First-principles data

We ran HSE06 on r2SCAN geometries on a Zn atom (bonded to 4 O; 3.53 Å from the defect) at interstitial H (charge +1; as a hydroxyl; nearest metals Zn at 2.5 Å, Zn at 2.5 Å, In at 2.6 Å, Zn at 2.7 Å and In at 2.7 Å) in amorphous In-Ga-Zn oxide (In:Ga:Zn = 1:1:4) (remark: such values missed their lab check; a learned potential made the glass; includes a lasting rearrangement of the glass) and found that its ⁶⁷Zn C_Q is 19.6 MHz. When the reaction Cl* + H* → HCl(g) (recombinative desorption) at two bonded surface atoms (Ge-Cl and Ge-H) on hydrogen-passivated silicon (110) surface outside the reaction site (1.25 nm² slab cell) is calculated with transition-state theory on HSE06-D3(BJ)//r2SCAN+rVV10 with a ωB97M-V cluster correction (remark: r2SCAN+rVV10 missed its lab check on barriers; the products lie above the transition state), the common logarithm of the reaction rate constant over the barrier (s⁻¹) at T = 400 °C is -3.0, the common logarithm of the reaction rate constant over the barrier (s⁻¹) at T = 600 °C is 0.7, the common logarithm of the reaction rate constant over the barrier (s⁻¹) at T = 800 °C is 3.1 and the common logarithm of the reaction rate constant over the barrier (s⁻¹) at T = 1000 °C is 4.7. We ran DFT-HSE06 on the Ti_Zr defect in ordered Hf0.5Zr0.5O2 in P-1, No. 2 (chemically ordered alloy) (remark: this charge state isn't settled) and found that its minimum Ti–O interatomic distance in charge state -2 is 2.14 Å and its off-center displacement of Ti (charge state -2) is 0.07 Å. We ran PBE0-D3(BJ)//ωB97X-D3(BJ) on the gas-phase dissociative ionization e⁻ + ZnCl2(NCMe) → ZnCl(NCMe) + Cl⁺ + 2 e⁻ (NCMe: acetonitrile) (remark: not checked against measurements) and found that its thermochemical reaction threshold ΔE(0 K) is 17.49 eV. When Si3Ge (P-4m2) with P on 12.5% of the Ge sites (1.5×10²¹ cm⁻³) (ordered alloy, periodic array of neutral dopants, at the undoped r2SCAN lattice, no spin-orbit coupling) is calculated with LAK on r2SCAN geometries (remark: not checked against measurements), the cell volume times rms matrix element of the dopant potential between conduction states separated by 1.14 Å⁻¹ and lying 0.20 eV from the band edge is 26 eV Å³. We ran DFT-r2SCAN on a Zn atom (with a share of the trapped electrons; neighbours O at 1.82, 1.87 and 1.90 Å; nearest metal Zn at 2.89 Å; 3.33 Å from the defect) at an O vacancy (charge 0; the missing O was bonded to 3 In and 1 Zn; nearest metals Zn at 1.8 Å, In at 2.0 Å, In at 2.5 Å, In at 2.7 Å and Zn at 2.8 Å) in amorphous In-Zn oxide (In:Zn = 1:1) (remark: not checked against measurements; a learned potential made the glass; with the core hole its sign may differ) and found that its Zn 1s binding energy shift in the initial-state approximation, relative to the Zn mean in the pristine film is 0.63 eV and its change in the atom's initial-state Zn 1s binding energy on introducing the defect is 0.29 eV. We ran DD-r2SCAN on the N_O defect in beta-Ga2O3 (at the O site with 3 Ga neighbors (average distance 1.91 Å), spin moment 0 μB in the +3 charge state and 1 μB in the +2 charge state, with the +3 charge state in a metastable structure) (remark: one charge is never the lowest (negative U); a lower electronic state was found; the host also self-traps holes; such barriers missed their lab check, and real ones can be far lower) and found that its classical activation energy for hole capture at charge +2, from the CC diagram is 0.02 eV and its Marcus barrier for hole capture in charge state +2 is 0.03 eV. When the gas-phase reaction TeMe(NH2) → TeMe + NH2 is calculated with PBE0-D3(BJ) (remark: not checked against measurements; spin-orbit coupling is treated only roughly), the BDE at 298 K is 213.9 kJ mol⁻¹ and the reaction entropy ΔSr (298 K, 1 bar) is 144 J/(mol K). When interstitial O at the metastable form of the coincidence interface of IrAl(110) with O-terminated α-quartz SiO2(0001) (one solute per 1.27 nm² of interface, lattice-matched at 10:6 surface cells with a 0° twist, mismatch strain of 1.4% and -0.6% taken up by SiO2) is calculated with DFT-r2SCAN (remark: this method missed its lab check; an idealized interface, with no sites tried inside the SiO2; the partner has distorted; the clean interface may be only metastable; the host has moments that may be an artifact; the conductor would break within itself first; the fracture surfaces are metastable; the bare oxygen-rich face may have a lower form), the ΔW_sep per solute atom (Rice-Wang), solute on the IrAl fracture surface, negative for embrittlement is -1.94 eV and the ΔW_sep/A, solute on the IrAl fracture surface is -0.25 J m⁻². When an O vacancy binding two H atoms in amorphous In-Ga-Zn-O (In:Ga:Zn = 2:1:1) (averaged over sites) is calculated with DD-PBE0 + transition-state theory with r2SCAN prefactors (remark: a learned potential made the glass; not checked against measurements; a larger cell would probably lower r2SCAN's barrier at some sites), the common logarithm of the lowest-barrier rate per second for two H on metal sites combining into H2, q = 0, 100 °C is -4.9, the common logarithm of the lowest-barrier rate per second for two H on metal sites combining into H2, q = 0, 250 °C is 0.4 and the common logarithm of the lowest-barrier rate per second for two H on metal sites combining into H2, q = 0, 400 °C is 3.3. When ZB AlN containing 8.33% calcium and 8.33% titanium (cation basis) (0 GPa, Al40Ca4Ti4N48 quasirandom supercell, single configuration) is calculated with r2SCAN+rVV10 (remark: not checked against measurements), the relative energy (wurtzite phase = 0) is 51.7 meV per formula unit. When the reaction PtCl2(NH3)2* → PtCl2(NH3)2(g) at the added Pt atom (originally bonded to 3 Pt) on Pt(111) (one adatom) (lateral cell area of 1.67 nm²) is calculated with RPBE//r2SCAN+rVV10 (remark: not checked against measurements; a state may be metastable; its electronic state is in doubt; r2SCAN+rVV10's magnetism here may be an artefact), the desorption energy of the volatile etch product is 0.44 eV.